Relaxed structures from a DFT study of C on O's site next to Hf on Al's site in Al2O3 (R-3c)

They can include metastable forms, forms that only their symmetry keeps from distorting, and reference structures, such as a clean host or a free molecule. Many lattices were held, and may come from another functional. Learned potentials proposed many of the starting structures, and made any amorphous part.

A supercell with the defect (75 Al, 1 C, 1 Hf and 113 O atoms, net moment 1 μB), relaxed in HSE06:
190
Lattice="4.7596 10.9917 -4.3321 7.1393 -9.6178 -4.3321 -11.8989 -1.374 -4.3321" pbc="T T T"
Al -0.006 0.002 -11.067
Al -0.006 -2.748 -10.585
Al -2.381 1.387 -10.56
Al 2.384 1.37 -10.58
O 1.652 -2.858 -9.76
O -0.73 -1.26 -9.753
O 4.035 -1.266 -9.758
O 1.455 -0.002 -9.758
O 1.649 2.858 -9.751
O -3.097 -5.376 -9.739
O -0.918 -4.119 -9.74
O -3.107 -2.857 -9.745
O -3.302 0.004 -9.744
O 6.21 0.004 -9.747
O -0.728 1.262 -9.745
O 4.034 1.264 -9.749
O -3.116 2.864 -9.727
O -0.925 4.128 -9.736
O -3.114 5.381 -9.744
Al -4.748 -5.471 -8.9
Al 0.003 -5.491 -8.902
Al -2.38 -1.374 -8.905
Al 2.385 -1.373 -8.921
Al 7.118 -1.376 -8.905
Al -4.762 2.748 -8.896
Al 4.754 2.747 -8.905
Al -0.001 2.75 -8.902
Al -2.37 6.857 -8.906
Al -4.784 -8.208 -8.381
Al -2.372 -4.12 -8.422
Al 2.377 -4.121 -8.427
Al -4.755 0.002 -8.419
Al 0.002 -0.004 -8.427
Al 4.763 0.004 -8.431
Al 9.498 -0.019 -8.408
Al -2.381 4.116 -8.414
Al 2.379 4.117 -8.421
Al -4.73 8.24 -8.415
O -3.843 -9.617 -7.589
O -1.64 -8.349 -7.573
O 0.73 -6.753 -7.577
O -4.033 -6.744 -7.565
O -6.214 -5.49 -7.575
O -1.457 -5.495 -7.577
O 3.284 -5.485 -7.575
O -4.024 -4.23 -7.581
O 0.726 -4.235 -7.589
O 5.486 -4.224 -7.589
O -6.394 -2.643 -7.592
O -1.65 -2.636 -7.583
O 3.117 -2.639 -7.594
O 7.866 -2.623 -7.58
O -3.834 -1.375 -7.586
O 0.925 -1.388 -7.609
O 5.682 -1.371 -7.587
O 10.437 -1.383 -7.562
O -6.399 -0.111 -7.578
O -1.648 -0.115 -7.587
O 3.122 -0.117 -7.614
O 7.859 -0.109 -7.575
O -4.029 1.489 -7.582
O 0.728 1.484 -7.595
O 5.492 1.486 -7.582
O 10.236 1.483 -7.578
O -1.457 2.747 -7.58
O 3.31 2.74 -7.596
O -6.204 2.753 -7.577
O 8.04 2.761 -7.564
O -4.029 4.013 -7.573
O 0.724 4.011 -7.592
O 5.481 4.01 -7.578
O -6.41 5.606 -7.582
O -1.653 5.604 -7.58
O 3.105 5.597 -7.58
O -3.835 6.864 -7.582
O 0.914 6.862 -7.59
O -6.414 8.142 -7.604
O -1.656 8.125 -7.584
O -4.019 9.735 -7.566
O -6.433 -8.334 -7.527
Al 0.005 -2.751 -6.753
Al 2.385 1.361 -6.764
Al -7.15 -6.853 -6.72
Al -2.377 -6.865 -6.732
Al 2.375 -6.867 -6.737
Al 9.516 -2.751 -6.733
Al -4.754 -2.747 -6.743
Al 4.768 -2.747 -6.746
Al -7.121 1.381 -6.737
Al -2.381 1.372 -6.744
Al 7.132 1.375 -6.729
Al -4.759 5.494 -6.736
Al -0.002 5.49 -6.743
Al 4.753 5.49 -6.734
Al -2.373 9.616 -6.739
Al 2.368 -9.608 -6.257
Al -4.76 -5.497 -6.252
Al -0.004 -5.496 -6.258
Al 4.734 -5.487 -6.254
Al -7.129 -1.372 -6.263
Al -2.381 -1.373 -6.259
Al 2.4 -1.4 -6.29
Al 7.145 -1.37 -6.26
Al 0.011 2.747 -6.256
Al 4.762 2.749 -6.26
Al -9.499 2.754 -6.257
Al -4.751 2.753 -6.253
Al -2.382 6.866 -6.261
Al 2.376 6.853 -6.26
Al 7.131 6.86 -6.257
O 1.693 0.081 -5.508
O 1.689 2.667 -5.478
O 4.013 -9.733 -5.396
O 1.642 -8.128 -5.412
O -0.924 -6.869 -5.415
O 3.806 -6.854 -5.398
O -3.108 -5.61 -5.415
O 1.639 -5.604 -5.411
O 6.402 -5.551 -5.414
O -5.483 -4.014 -5.415
O -0.734 -4.016 -5.417
O 4.031 -4.007 -5.418
O -8.029 -2.773 -5.427
O 1.465 -2.772 -5.445
O -3.302 -2.747 -5.417
O 6.224 -2.741 -5.418
O -10.108 -1.486 -5.383
O -5.489 -1.489 -5.421
O -0.719 -1.498 -5.433
O 4.043 -1.494 -5.428
O -7.852 0.123 -5.416
O -3.127 0.112 -5.437
O 6.418 0.113 -5.417
O -10.444 1.408 -5.371
O -5.674 1.38 -5.412
O -0.932 1.362 -5.438
O 3.86 1.369 -5.422
O -7.857 2.642 -5.407
O -3.107 2.637 -5.413
O 6.41 2.637 -5.411
O -5.488 4.236 -5.415
O -0.725 4.229 -5.411
O 4.036 4.233 -5.417
O -3.304 5.494 -5.416
O 1.454 5.499 -5.422
O 6.216 5.494 -5.409
O 4.028 6.742 -5.415
O -0.737 6.755 -5.417
O 1.604 8.33 -5.425
O 6.413 8.36 -5.417
O 3.748 9.496 -5.394
O 6.293 -7.991 -5.296
Al 0.068 -0.022 -4.668
Al -2.388 -4.128 -4.574
Al 2.382 -4.123 -4.578
Al -4.762 -0.003 -4.576
Al 4.776 -0.014 -4.578
Al -2.382 4.124 -4.568
Al 2.382 4.13 -4.577
Al 4.762 8.203 -4.554
Al 4.677 -8.223 -4.51
Al -9.478 0.046 -4.543
Al 2.354 -6.852 -4.087
Al -4.774 -2.759 -4.101
Al -0.003 -2.784 -4.11
Al 4.774 -2.754 -4.102
Al -7.123 1.385 -4.09
Al -2.38 1.367 -4.099
Al 2.45 1.401 -4.122
Al -0.001 5.52 -4.102
Al 4.761 5.484 -4.089
C 0.693 1.368 -3.364
O 0.922 -4.138 -3.251
O -1.663 -2.885 -3.255
O 3.129 -2.883 -3.259
O 0.791 -1.355 -3.295
O -1.605 -0.091 -3.287
O 3.34 -0.017 -3.263
O 3.154 2.899 -3.258
O 3.102 -5.384 -3.242
O -4.078 -1.278 -3.25
O -6.221 0.005 -3.25
O -4.038 1.262 -3.247
O -1.696 2.888 -3.236
O 0.944 4.2 -3.243
O 3.122 5.399 -3.246
Al -2.465 -1.44 -2.414
Al 2.443 -1.411 -2.434
Al -0.017 2.891 -2.402
Hf -0.021 0.094 -1.923
